Computed values

Task: estimate the r2SCAN result for orthorhombic Ca2Pd3As3 (space group Immm).
Answer: resistivity × MFP, worst axis 54.4 ×10⁻¹⁶ Ω m²

Task: estimate the r2SCAN result for tetragonal SrPt3As (space group I4mm).
Answer: resistivity × MFP, worst axis 18.0 ×10⁻¹⁶ Ω m²

Task: estimate the r2SCAN result for triclinic Hg2CdO2(SeO4) (space group P-1).
Answer: O 2p orbital occupancy per atom 5.0 and occupied O 2p band centre relative to the VBM -2.78 eV

Q: What does r2SCAN+SOC give for monoclinic CsLiCeSe3 (space group P21/m)?
A: The spin-splitting energy ΔE (VB) is 0.00 meV, the k-linear spin-splitting coefficient of the valence band is 0.00 eV Å, the spin splitting of the conduction band is 0.00 meV and the k-linear conduction-band spin-splitting coefficient is 0.00 eV Å.